InGaZnO₄ with an amorphous structure, O atom (neighbours Ga at 1.86 Å (which has 4 O), Zn at 1.93 Å (4 O), In at 2.11 Å (5 O)), undefected host, quenched structure no. 8, broadening width 1 eV, energies corrected to reproduce the experimental peak in ZnO; r2SCAN with half a core hole (remark: not checked against measurements; a learned potential made the glass); oxygen K-edge photoabsorption cross section at peak 1 of 3 0.77 Mb; maximum cross-section σ_max of O K-edge absorption peak 2 of 3 0.95 Mb; O K-edge NEXAFS cross section at the 3rd of 3 maxima 0.66 Mb